DFT results

Formula	Space group	Case	Theory	Remark	Result
Ga3Te	R-3m	(10-11) surface	r2SCAN+rVV10	-	surface energy 0.6 J/m2
orthorhombic Co1 Sc1 Si1	Pnma, no. 62	-	r2SCAN+rVV10	-	maximum magnetic moment on an individual atom 0.57 Bohr magnetons; J_s 0.00 T; abs(P(E_F)) 0.00 %; energy of the lowest non-ferromagnetic order relative to the ferromagnetic state -6 meV per magnetic atom
rhombohedral C3 In2 N6	R-3c, no. 167	-	Boltzmann equation in r2SCAN	-	r2SCAN BTE coherent share of κ_lat at 300 K 9.45 %; lattice thermal conductivity anisotropy κ_max/κ_min at 300 K (r2SCAN) 1.93; lowest directional κ_L at 300 K (r2SCAN) 3.41 W/m-K; mean phonon Γ/ω (r2SCAN, 300 K) 2.5 %; Tr(κ_L)/3 at 300 K from DFT (r2SCAN) and the Boltzmann transport equation 4.47 W/m-K
orthorhombic Cd1 Mg2 Te3	Cmc2_1, no. 36	temperature: 300	Boltzmann equation in the hybrid HSE06	-	HSE06 lattice thermal conductivity κ_lat at 300 K, averaged over x, y and z 5.2 W/m-K; lattice contribution to the thermal conductivity at 300 K, minimized over direction (Boltzmann equation, HSE06 hybrid functional) 4.72 W/m-K; highest-to-lowest directional ratio of lattice thermal conductivity κ_l at 300 K obtained by solving the BTE with HSE06 1.23; HSE06-BTE average phonon linewidth normalized by frequency at 300 K 1.20 %; off-diagonal fraction κ_OD/κ_L at 300 K from phonon Boltzmann transport at the HSE06 level 1.00 %
rhombohedral Al2 Co1 Fe4	R-3m, no. 166	-	r²SCAN	-	average volume per atom 12 Å^3/atom
orthorhombic O4 Pm2 Se1 Si1	Pbcm, no. 57	-	HSE	4f levels left out	computed minimum vertical gap between the valence and conduction bands 3.69 eV
Hf2Ti3C4	C2/m	(31-2) surface	r²SCAN	-	surface energy 1.9 J/m2
orthorhombic Ca1 Cu6 In6	Immm, no. 71	-	r2SCAN with the coupling to phonons	-	electronic heat capacity coefficient calculated with r2SCAN, after any correction for spin-orbit interaction 11.96 mJ/(mol K²)